DFT results

Fe<sub>3</sub>Co<sub>2</sub>Pt (Cmmm, #65) | MACE-MPA-0 (machine-learned potential) (remark: doubtful: it relaxed to a cell whose proportions differ from the given one's by over 8%) | average volume per atom 12.6 Å3/atom